Relaxed structures from a DFT study of these cases:
- tetrakis(tert-butoxo)hafnium adsorbed on a full inhibitor layer of butanethiol (bound by BuSH → C4H9S* + ½ H2; 6.1 per nm²) on bare W(110)
- the reaction Hf(OtBu)4 → C16H35HfO4* + H* (by C-H scission; Hf(OtBu)4 = tetrakis(tert-butoxo)hafnium) at a full inhibitor layer of butanethiol (bound by BuSH → C4H9S* + ½ H2; 6.1 per nm²) on bare W(110)
- the reaction [C4H9S]* + Hf(OtBu)4 → OtBu* + [C4H9S]Hf(OtBu)3 (Hf(OtBu)4 = tetrakis(tert-butoxo)hafnium) at a full inhibitor layer of butanethiol (bound by BuSH → C4H9S* + ½ H2; 6.1 per nm²) on bare W(110)
- the reaction Hf(OtBu)4 → Hf(OtBu)3* + OtBu* (Hf(OtBu)4 = tetrakis(tert-butoxo)hafnium) at a full inhibitor layer of butanethiol (bound by BuSH → C4H9S* + ½ H2; 6.1 per nm²) on bare W(110)
- tetrakis(tert-butoxo)hafnium adsorbed on a full inhibitor layer of butanethiol (bound by BuSH → C4H9S* + ½ H2; 6.1 per nm²), less one molecule per cell, on bare W(110)
- the reaction Hf(OtBu)4 → C16H35HfO4* + H* (by C-H scission; Hf(OtBu)4 = tetrakis(tert-butoxo)hafnium) at a full inhibitor layer of butanethiol (bound by BuSH → C4H9S* + ½ H2; 6.1 per nm²), less one molecule per cell, on bare W(110)
- the reaction Hf(OtBu)4 → Hf(OtBu)3* + OtBu* (Hf(OtBu)4 = tetrakis(tert-butoxo)hafnium) at a full inhibitor layer of butanethiol (bound by BuSH → C4H9S* + ½ H2; 6.1 per nm²), less one molecule per cell, on bare W(110)
- the reaction [C4H9S]* + Hf(OtBu)4 → OtBu* + [C4H9S]Hf(OtBu)3 (Hf(OtBu)4 = tetrakis(tert-butoxo)hafnium) at a full inhibitor layer of butanethiol (bound by BuSH → C4H9S* + ½ H2; 6.1 per nm²), less one molecule per cell, on bare W(110)

They can include metastable forms and reference structures, such as a clean host or a free molecule. Learned potentials proposed many of the starting structures, and made any amorphous part.

A slab (C52H117HfO4S9W84), relaxed in r2SCAN+rVV10 with the first 42 atoms held:
267
Lattice="12.9382 0 0 -5.9863 11.47 0 0 0 37.5" pbc="T T F"
W 3.862 0.273 6
W 11.586 0.819 6
W 6.373 1.365 6
W 1.159 1.912 6
W 8.883 2.458 6
W 3.669 3.004 6
W -1.545 3.55 6
W 6.179 4.096 6
W 0.965 4.643 6
W 8.69 5.189 6
W 3.476 5.735 6
W -1.738 6.281 6
W 5.986 6.827 6
W 0.772 7.374 6
W 8.497 7.92 6
W 3.283 8.466 6
W -1.931 9.012 6
W 5.793 9.558 6
W 0.579 10.104 6
W -4.635 10.651 6
W 3.09 11.197 6
W 0 0 8.235
W 7.724 0.546 8.235
W 2.51 1.092 8.235
W 10.235 1.639 8.235
W 5.021 2.185 8.235
W -0.193 2.731 8.235
W 7.531 3.277 8.235
W 2.317 3.823 8.235
W 10.042 4.37 8.235
W 4.828 4.916 8.235
W -0.386 5.462 8.235
W 7.338 6.008 8.235
W 2.124 6.554 8.235
W -3.09 7.101 8.235
W 4.635 7.647 8.235
W -0.579 8.193 8.235
W 7.145 8.739 8.235
W 1.931 9.285 8.235
W -3.283 9.832 8.235
W 4.441 10.378 8.235
W -0.772 10.924 8.235
W 3.857 0.276 10.449
W 8.878 2.467 10.449
W 3.684 2.998 10.445
W -4.624 10.65 10.445
W 11.589 0.819 10.484
W 6.382 1.354 10.453
W 1.165 1.913 10.494
W -1.544 3.557 10.5
W 6.17 4.102 10.458
W 0.973 4.639 10.493
W 8.691 5.186 10.459
W 3.471 5.74 10.505
W -1.75 6.287 10.453
W 5.987 6.83 10.477
W 0.752 7.362 10.484
W 8.488 7.92 10.454
W 3.276 8.449 10.474
W -1.925 9.01 10.452
W 5.792 9.562 10.495
W 0.577 10.098 10.464
W 3.104 11.206 10.49
W 7.714 0.552 12.618
W 2.518 1.101 12.617
W 5.018 2.168 12.64
W -0.204 2.71 12.613
W 7.522 3.266 12.629
W 10.037 4.368 12.629
W 4.85 4.899 12.627
W -3.1 7.096 12.622
W -0.591 8.202 12.631
W 7.16 8.743 12.613
W -3.277 9.82 12.63
W 4.392 10.29 12.629
W -0.79 10.926 12.64
W 2.346 3.787 12.743
W 7.339 5.995 12.658
W 2.118 6.606 12.68
W 1.887 9.289 12.663
W 10.197 1.638 12.769
W -0.424 5.476 12.778
W 4.637 7.612 12.805
W -5.962 11.433 12.756
S 11.251 0.237 14.434
S 9.053 3.061 14.521
S 0.666 4.102 14.462
S -1.572 6.862 14.515
S 6.577 7.361 14.539
S 0.792 10.63 14.476
S -4.146 11.099 14.51
S 4.249 3.44 14.562
S 3.329 6.801 14.762
H 3.691 0.631 15.69
H 6.886 1.234 15.717
H 2.463 8.889 15.705
H 6.256 4.003 15.767
H 9.066 5.093 15.824
H 8.45 8.201 15.809
H -1.369 8.926 15.753
C 7.255 0.229 15.944
C 2.633 0.535 15.949
H 0.086 7.923 15.927
H 8.348 0.249 15.957
H 2.193 1.536 15.968
C 5.2 4.149 16.013
C 9.533 4.119 15.999
H 10.619 4.243 15.954
H 4.979 5.218 16.018
C -1.008 7.914 15.959
C 3.207 8.156 16.025
C 7.373 8.197 16.006
H 4.186 8.646 16.011
H 7.019 9.232 15.989
C 11.694 0.848 16.133
H -0.155 0.907 16.12
H 11.291 1.862 16.161
C 1.041 4.689 16.198
H 2.129 4.768 16.216
H 0.625 5.697 16.224
H -0.416 11.128 17.139
H -2.654 7.355 17.216
H -3.1 10.251 17.156
H 5.595 10.455 17.204
C 0.679 11.123 17.214
C -3.588 11.232 17.231
H 4.107 11.379 17.221
C 11.183 0.003 17.278
H 5.11 2.429 17.299
H 9.469 2.438 17.337
H 0.914 2.816 17.256
H 7.978 3.341 17.252
C 4.779 3.474 17.304
C 9.067 3.457 17.282
H -0.578 3.737 17.259
C 0.511 3.832 17.327
H 7.405 6.462 17.273
C -1.558 7.351 17.253
H 5.908 7.368 17.339
C 6.998 7.481 17.289
H 0.968 10.07 17.304
H -4.658 11.022 17.346
H 3.683 3.439 17.359
H -1.267 6.298 17.356
C 2.907 7.561 17.393
H 3.47 6.625 17.514
H 1.85 7.278 17.454
H 3.968 0.707 18.366
H 6.767 1.449 18.399
H -1.364 9.184 18.361
H 2.749 9.455 18.415
C 7.102 0.408 18.465
C 2.898 0.499 18.468
H 8.197 0.456 18.492
H 2.412 1.48 18.522
C 5.314 4.191 18.542
C 9.471 4.225 18.538
H 6.404 4.278 18.474
H 10.558 4.371 18.536
H 4.938 5.221 18.544
H 9.039 5.233 18.505
C -1.079 8.132 18.471
H 0.017 8.125 18.496
C 7.486 8.219 18.533
H 8.572 8.354 18.475
C 3.26 8.495 18.545
H 4.331 8.722 18.498
H 7.065 9.232 18.534
C 11.579 0.635 18.612
H 11.235 1.676 18.621
H -0.266 0.687 18.677
C 0.896 4.446 18.676
H 1.986 4.555 18.718
H 0.496 5.466 18.73
H -2.832 10.229 19.742
C -3.35 11.192 19.75
C 0.599 11.243 19.749
H 3.951 11.25 19.738
C 4.928 3.503 19.846
C 9.05 3.514 19.818
C 7.114 7.51 19.828
H -2.721 7.591 19.782
C -1.628 7.573 19.773
H -0.493 11.184 19.75
C 5.034 11.374 19.825
H 5.32 2.482 19.889
H 9.476 2.508 19.868
H 0.818 2.628 19.866
H 3.84 3.437 19.949
H 7.962 3.407 19.871
H -0.678 3.557 19.895
C 0.413 3.643 19.878
H -1.32 6.532 19.912
H 7.548 6.506 19.87
H 6.029 7.402 19.914
C 2.918 7.905 19.908
H 0.981 10.224 19.864
H 5.468 10.375 19.927
H -4.416 10.984 19.869
H 1.844 7.719 20.002
H 3.427 6.948 20.057
H 2.969 0.276 20.63
H 6.889 0.343 20.628
H -1.279 8.142 20.638
H 11.219 0.451 20.749
H 5.314 4.043 20.714
H 9.375 4.052 20.712
H 7.466 8.061 20.704
H 3.213 8.572 20.722
H 0.717 4.11 20.818
H 0.408 0.421 21.717
H -3.075 6.082 21.681
H 7.976 2.032 21.931
H 3.052 11.219 21.928
H 2.098 2.26 22.08
H -0.613 6.233 22.244
H -4.592 10.75 22.644
C 0.613 0.041 22.718
C 9.61 6.356 22.706
H -3.475 7.438 22.742
H 6.604 1.448 22.893
C 7.616 1.859 22.946
H 1.738 10.533 22.899
C 2.699 11.051 22.947
H 3.134 1.185 23.038
H 8.669 5.869 22.971
C 2.29 1.878 23.084
H 6.654 11.044 23.102
C -0.886 6.552 23.251
H -0.952 7.643 23.265
H 7.572 2.822 23.46
H 3.419 10.409 23.459
C 1.042 1.188 23.628
O -2.084 4.518 23.572
C 8.561 0.912 23.682
O 9.844 1.51 23.72
O -0.005 2.142 23.659
H 2.566 2.717 23.725
C -2.217 5.925 23.658
H -0.096 6.243 23.938
Hf 11.205 2.756 24.274
C 1.283 0.681 25.047
H 7.096 0.24 25.14
C 8.091 0.691 25.117
C -2.565 6.295 25.097
H -3.883 11.43 25.074
H -2.654 7.377 25.215
H 0.382 0.192 25.426
H 9.426 5.835 25.386
H 8.785 0.031 25.642
H 8.049 1.644 25.648
H 1.529 1.513 25.71
H -1.787 5.934 25.774
O 11.189 2.85 26.183
H 10.541 0.678 27.52
H 12.293 0.928 27.638
H 8.982 2.657 27.643
C 11.139 2.752 27.594
H 9.641 4.3 27.732
H 0.29 3.265 27.785
H -0.809 4.65 27.895
C 11.321 1.287 27.981
C 9.782 3.27 28.061
C -0.672 3.603 28.172
H 11.267 1.16 29.064
H 9.708 3.239 29.149
H -0.654 3.535 29.262

A slab (C52H117HfO4S9W84), relaxed in r2SCAN+rVV10 with the first 42 atoms held:
267
Lattice="12.9382 0 0 -5.9863 11.47 0 0 0 37.5" pbc="T T F"
W 3.862 0.273 6
W 11.586 0.819 6
W 6.373 1.365 6
W 1.159 1.912 6
W 8.883 2.458 6
W 3.669 3.004 6
W -1.545 3.55 6
W 6.179 4.096 6
W 0.965 4.643 6
W 8.69 5.189 6
W 3.476 5.735 6
W -1.738 6.281 6
W 5.986 6.827 6
W 0.772 7.374 6
W 8.497 7.92 6
W 3.283 8.466 6
W -1.931 9.012 6
W 5.793 9.558 6
W 0.579 10.104 6
W -4.635 10.651 6
W 3.09 11.197 6
W 0 0 8.235
W 7.724 0.546 8.235
W 2.51 1.092 8.235
W 10.235 1.639 8.235
W 5.021 2.185 8.235
W -0.193 2.731 8.235
W 7.531 3.277 8.235
W 2.317 3.823 8.235
W 10.042 4.37 8.235
W 4.828 4.916 8.235
W -0.386 5.462 8.235
W 7.338 6.008 8.235
W 2.124 6.554 8.235
W -3.09 7.101 8.235
W 4.635 7.647 8.235
W -0.579 8.193 8.235
W 7.145 8.739 8.235
W 1.931 9.285 8.235
W -3.283 9.832 8.235
W 4.441 10.378 8.235
W -0.772 10.924 8.235
W 8.878 2.466 10.45
W 3.684 2.998 10.445
W -4.624 10.651 10.446
W 3.858 0.275 10.45
W 11.589 0.819 10.485
W 6.382 1.354 10.453
W 1.165 1.912 10.494
W -1.545 3.557 10.499
W 6.171 4.102 10.459
W 0.973 4.638 10.492
W 8.691 5.186 10.458
W 3.471 5.739 10.506
W -1.75 6.287 10.451
W 5.988 6.83 10.479
W 0.752 7.361 10.484
W 8.488 7.92 10.454
W 3.276 8.449 10.475
W -1.925 9.01 10.452
W 5.792 9.562 10.496
W 0.578 10.098 10.465
W 3.104 11.205 10.49
W 7.715 0.553 12.617
W 2.518 1.101 12.621
W 5.02 2.167 12.639
W -0.203 2.712 12.612
W 7.525 3.267 12.631
W 10.039 4.369 12.627
W 4.852 4.898 12.628
W -3.1 7.096 12.622
W -0.593 8.201 12.631
W 7.158 8.744 12.615
W -3.277 9.821 12.631
W 4.391 10.29 12.63
W -0.788 10.924 12.643
W 2.348 3.781 12.742
W 7.339 5.996 12.66
W 2.117 6.604 12.679
W 1.886 9.288 12.666
W 10.195 1.637 12.77
W -0.429 5.477 12.774
W 4.635 7.612 12.803
W -5.963 11.434 12.757
S 11.246 0.232 14.433
S 9.063 3.066 14.527
S 0.664 4.106 14.453
S -1.574 6.869 14.518
S 6.581 7.36 14.541
S 0.802 10.644 14.482
S -4.142 11.096 14.514
S 4.246 3.436 14.559
S 3.333 6.791 14.759
H 3.718 0.55 15.712
H 6.891 1.258 15.709
H 2.464 8.87 15.719
H -1.372 8.953 15.728
H 6.244 3.956 15.794
H 9.161 5.133 15.782
H 8.471 8.163 15.807
C 7.274 0.259 15.937
H 8.367 0.292 15.935
H 10.678 4.223 15.924
H 0.082 7.951 15.92
C 2.653 0.507 15.958
H 2.262 1.528 15.962
C 5.188 4.133 16.023
C 9.588 4.145 15.979
H 4.996 5.208 16.02
C -1.012 7.944 15.95
C 3.205 8.132 16.035
C 7.396 8.172 16.011
H 4.185 8.619 16.032
H 7.056 9.211 16.006
C 11.645 0.829 16.149
H -0.208 0.945 16.143
H 11.189 1.819 16.191
C 1.009 4.688 16.193
H 2.089 4.85 16.201
H 0.516 5.659 16.244
H 1.046 2.792 17.214
H -0.518 3.586 17.246
H -2.659 7.399 17.21
H -3.203 10.217 17.178
H 5.645 10.421 17.203
H -0.373 11.139 17.155
C -3.621 11.23 17.244
C 0.722 11.157 17.22
H 4.102 11.251 17.203
H 5.011 2.413 17.3
H 3.629 3.484 17.348
C 4.725 3.472 17.306
H 8.011 3.499 17.278
C 9.106 3.541 17.283
C 0.561 3.77 17.307
H 7.415 6.424 17.262
H 5.928 7.346 17.343
C -1.563 7.401 17.252
C 7.02 7.448 17.289
H 1.032 10.11 17.319
C 5.183 11.411 17.277
H 9.44 2.499 17.356
H -1.269 6.35 17.373
H 1.838 7.235 17.444
C 2.896 7.519 17.393
H -4.704 11.098 17.361
H 3.46 6.583 17.504
H -1.398 9.246 18.346
H 4.003 0.584 18.374
H 6.787 1.499 18.383
H 9.241 5.35 18.449
H 2.731 9.399 18.437
C 2.919 0.474 18.473
C 7.141 0.465 18.459
H 8.236 0.531 18.478
H 2.523 1.495 18.502
H 6.37 4.194 18.498
C 9.589 4.313 18.509
H -2.254 4.368 18.491
C -1.09 8.201 18.46
H 0.006 8.217 18.473
C 7.521 8.169 18.537
H -4.332 8.298 18.47
H 4.313 8.666 18.522
C 11.508 0.587 18.621
H 11.088 1.6 18.635
C 5.276 4.158 18.554
H 4.948 5.204 18.559
C 3.242 8.437 18.559
H 7.107 9.185 18.552
H -0.344 0.719 18.693
C 0.907 4.386 18.665
H 1.984 4.59 18.698
H 0.42 5.366 18.747
H 0.991 2.534 19.799
C 4.847 3.475 19.848
C 9.13 3.683 19.818
C 7.158 7.448 19.828
C -1.608 7.644 19.776
H -2.701 7.652 19.813
H -2.966 10.222 19.794
H 3.938 11.097 19.75
C -3.402 11.225 19.772
H -0.431 11.216 19.761
C 0.658 11.306 19.755
C 5.012 11.282 19.828
H 5.194 2.439 19.883
H 9.479 2.65 19.905
H -0.57 3.347 19.881
C 0.51 3.515 19.85
H 3.757 3.456 19.939
H 8.038 3.663 19.884
H 7.582 6.44 19.851
H -1.289 6.608 19.917
H 6.073 7.349 19.928
C 2.891 7.831 19.911
H 1.068 10.3 19.887
H 5.505 10.31 19.92
H -4.483 11.111 19.889
H 1.817 7.634 19.989
H 3.407 6.877 20.058
H 2.956 0.304 20.64
H 6.935 0.429 20.623
H -1.243 8.222 20.627
H 5.247 3.99 20.725
H 9.504 4.23 20.688
H 7.526 7.985 20.706
H 3.17 8.493 20.735
H 11.176 0.364 20.753
H 0.801 3.976 20.796
H 0.325 0.742 21.756
H 7.871 2.334 21.92
H -0.563 5.57 21.944
H 9.059 0.108 22.019
H -2.989 6.211 22.136
H 2.033 2.47 22.315
H -0.026 7.131 22.587
H -4.748 10.937 22.578
C 0.49 0.251 22.716
H -2.569 7.804 22.785
H 6.505 1.7 22.858
C 7.49 2.169 22.929
C -0.34 6.121 22.86
H 1.745 10.868 22.952
H 6.504 11.258 23.033
C 2.683 11.423 23.026
C -2.766 6.763 23.051
H 3.036 1.285 23.17
C 2.208 1.99 23.279
H 7.378 3.141 23.415
H 0.489 5.622 23.367
H 3.402 10.821 23.586
C 0.944 1.276 23.749
C 8.46 1.296 23.72
H 9.295 6.728 23.699
O 9.708 1.959 23.772
C -1.568 6.144 23.765
O -0.081 2.242 23.89
H 2.498 2.756 24.001
O -1.897 4.81 24.095
Hf 11.181 2.942 24.534
H -1.021 7.942 24.851
H -4.024 11.329 25.043
C 1.174 0.612 25.104
C 7.956 1.09 25.145
C -1.268 6.899 25.057
H 6.999 0.564 25.151
H 0.256 0.126 25.444
H 7.823 2.055 25.639
H -0.422 6.439 25.572
H 8.679 0.508 25.72
H -2.135 6.869 25.719
H 1.461 1.36 25.846
O 11.126 2.733 26.437
H -1.259 4.979 27.72
C 11.146 2.89 27.841
H 9.936 4.676 27.761
H 0.36 3.059 27.895
H 9.073 2.322 28.046
H -0.243 1.405 28.083
H 10.21 0.97 28.159
C -2.039 4.359 28.166
C -0.423 2.448 28.348
C 10.045 2.014 28.432
H -2.043 4.527 29.245
H -0.357 2.548 29.433
H 10.029 2.091 29.52

A slab (C48H108HfO4S8W84), relaxed in r2SCAN+rVV10 with the first 42 atoms held:
253
Lattice="12.9382 0 0 -5.9863 11.47 0 0 0 35" pbc="T T F"
W 3.862 0.273 6
W 11.586 0.819 6
W 6.373 1.365 6
W 1.159 1.912 6
W 8.883 2.458 6
W 3.669 3.004 6
W -1.545 3.55 6
W 6.179 4.096 6
W 0.965 4.643 6
W 8.69 5.189 6
W 3.476 5.735 6
W -1.738 6.281 6
W 5.986 6.827 6
W 0.772 7.374 6
W 8.497 7.92 6
W 3.283 8.466 6
W -1.931 9.012 6
W 5.793 9.558 6
W 0.579 10.104 6
W -4.635 10.651 6
W 3.09 11.197 6
W 0 0 8.235
W 7.724 0.546 8.235
W 2.51 1.092 8.235
W 10.235 1.639 8.235
W 5.021 2.185 8.235
W -0.193 2.731 8.235
W 7.531 3.277 8.235
W 2.317 3.823 8.235
W 10.042 4.37 8.235
W 4.828 4.916 8.235
W -0.386 5.462 8.235
W 7.338 6.008 8.235
W 2.124 6.554 8.235
W -3.09 7.101 8.235
W 4.635 7.647 8.235
W -0.579 8.193 8.235
W 7.145 8.739 8.235
W 1.931 9.285 8.235
W -3.283 9.832 8.235
W 4.441 10.378 8.235
W -0.772 10.924 8.235
W 3.856 0.274 10.452
W 11.586 0.817 10.486
W 6.378 1.355 10.454
W 1.164 1.914 10.496
W 8.883 2.463 10.466
W 3.681 3.001 10.451
W -1.546 3.556 10.496
W 6.17 4.101 10.458
W 0.958 4.631 10.485
W 8.694 5.184 10.453
W 3.466 5.728 10.497
W -1.747 6.291 10.452
W 5.981 6.825 10.466
W 0.771 7.361 10.497
W 8.485 7.92 10.455
W 3.28 8.46 10.455
W -1.923 9.006 10.458
W 5.799 9.568 10.487
W 0.58 10.098 10.464
W -4.63 10.653 10.466
W 3.096 11.206 10.487
W 7.71 0.551 12.616
W 2.511 1.082 12.623
W 5.018 2.168 12.635
W -0.223 2.682 12.62
W 7.51 3.269 12.639
W 10.032 4.367 12.622
W 4.826 4.925 12.649
W 7.338 5.994 12.645
W 2.164 6.62 12.622
W -3.103 7.091 12.636
W -0.57 8.197 12.649
W 7.156 8.729 12.618
W -3.281 9.81 12.64
W 4.42 10.342 12.628
W -0.786 10.917 12.641
W 4.632 7.625 12.684
W 1.914 9.272 12.683
W 10.206 1.63 12.778
W 2.346 3.798 12.763
W -0.422 5.477 12.765
W 6.956 11.44 12.776
S 0.629 4.085 14.425
S 11.182 0.152 14.534
S 9.055 3.112 14.533
S 4.142 3.429 14.523
S -1.575 6.901 14.524
S 6.385 7.263 14.49
S 0.778 10.65 14.482
S -4.124 11.108 14.538
H 4.573 8.967 15.598
H 3.098 9.855 15.644
H 6.621 1.242 15.711
H 8.276 8.105 15.718
H 3.764 0.435 15.793
H 5.965 4.39 15.773
H 8.936 5.176 15.777
H -1.547 8.962 15.777
C 7.148 0.31 15.934
H 8.221 0.508 15.91
H 2.388 1.544 15.949
H 10.544 4.44 15.918
C 2.689 0.495 15.989
C 9.471 4.242 15.972
C 4.896 4.317 15.994
H 4.471 5.323 15.994
C -1.118 7.979 15.992
H -0.028 8.064 15.976
C 7.208 8.108 15.956
H 6.859 9.143 15.961
C 0.917 4.54 16.206
C 4.02 9.686 16.209
H 2.002 4.616 16.303
H 0.482 5.536 16.314
C 4.801 10.974 16.274
H 3.476 7.089 16.593
H 1.97 7.967 16.713
H 10.248 0.322 16.761
H 5.777 10.868 16.758
H 0.737 2.545 16.988
H -0.76 3.453 17
H 5.071 2.57 17.23
H 7.984 3.37 17.248
C 0.319 3.542 17.174
H 7.323 6.376 17.218
C 6.878 7.378 17.243
H -0.371 11.045 17.245
C 0.722 11.137 17.233
H 9.552 2.594 17.344
C 4.609 3.564 17.277
C 9.062 3.575 17.269
H 5.795 7.222 17.308
H -2.731 7.345 17.26
C -1.635 7.373 17.281
C 2.895 7.742 17.252
H 1.109 10.113 17.285
H -3.401 10.234 17.254
H -4.81 11.272 17.342
C -3.714 11.286 17.278
H 3.53 3.387 17.371
H -1.312 6.327 17.353
C 3.669 9.025 17.537
H 4.58 8.804 18.105
H 2.642 7.187 18.156
H 3.078 9.7 18.167
H 8.271 0.572 18.391
H 6.768 1.459 18.429
H 6.179 4.499 18.415
H 8.953 5.392 18.427
H 8.443 8.255 18.44
C 7.183 0.445 18.456
C 2.833 0.494 18.525
H 3.927 0.527 18.468
H 2.505 1.54 18.542
C 5.103 4.313 18.511
C 9.41 4.399 18.505
H 10.491 4.573 18.527
H 4.631 5.303 18.541
C -1.15 8.129 18.516
C 7.355 8.131 18.482
H -0.054 8.163 18.503
H 6.941 9.147 18.465
H -1.481 9.172 18.46
C 0.578 3.952 18.622
H 1.659 4.04 18.785
H 0.17 4.957 18.791
H 0.413 1.978 19.502
H -1.101 2.882 19.483
C -0.021 2.974 19.623
H 5.297 2.58 19.806
C 4.823 3.565 19.809
H 7.883 3.594 19.825
C 8.97 3.718 19.794
H 7.363 6.426 19.831
C 6.959 7.441 19.782
C -1.628 7.5 19.819
H -3.202 10.243 19.85
H 1.28 10.236 19.83
C 0.835 11.235 19.769
C -3.587 11.266 19.807
H 9.412 2.721 19.874
H -1.313 6.455 19.888
H 5.871 7.363 19.868
H -2.72 7.513 19.891
H -0.249 11.112 19.865
H -4.678 11.202 19.868
H 9.826 0.105 19.983
H 11.597 0.206 19.981
H 3.749 3.407 19.952
H 4.809 10.099 20.104
H 1.466 7.075 20.211
H 2.837 5.949 20.277
H 3.11 7.696 20.441
C 4.752 11.147 20.403
H 7.167 0.335 20.634
H 2.756 0.323 20.695
H 0.157 3.295 20.652
H 5.199 4.112 20.677
H 9.269 4.288 20.677
C 2.429 6.877 20.687
H -1.226 8.024 20.689
H 7.327 7.989 20.653
H 5.085 1.104 21.815
H -1.545 10.152 21.859
C 4.733 11.255 21.924
H 9.669 1.668 21.995
H 11.433 1.835 21.989
H 0.29 5.89 22.08
H 1.612 4.711 22.21
C 2.253 6.782 22.197
H 6.034 9.557 22.221
H 6.886 11.111 22.168
C 10.6 1.239 22.368
O 3.599 10.556 22.4
C 5.981 10.607 22.517
H 4.025 5.573 22.562
C 1.254 5.685 22.552
H 4.304 7.321 22.619
O 1.736 8.018 22.656
C 4.959 1.165 22.897
C 3.597 6.527 22.877
C -1.704 10.218 22.936
H 3.946 1.513 23.11
H -2.753 10.465 23.117
H 5.669 1.898 23.285
O 0.56 10.892 23.25
H -1.496 9.239 23.374
Hf 2.132 9.777 23.358
H 10.595 1.3 23.459
C -0.774 11.27 23.533
H 1.108 5.644 23.633
H 5.951 10.659 23.607
H 3.472 6.513 23.962
C -0.943 11.343 25.048
O 2.645 9.576 25.194
H 4.027 0.167 25.316
H 5.739 0.603 25.467
H -0.732 10.37 25.496
H 4.6 11.276 25.702
H 5.084 8.803 25.794
H 9.063 0.435 26.352
H 3.92 7.702 26.548
C 3.262 9.756 26.452
C 3.861 11.16 26.497
C 4.354 8.701 26.6
H 1.408 10.331 27.395
H 1.751 8.595 27.464
C 2.197 9.589 27.53
H 4.349 11.35 27.455
H 4.873 8.805 27.555
H 2.626 9.713 28.526
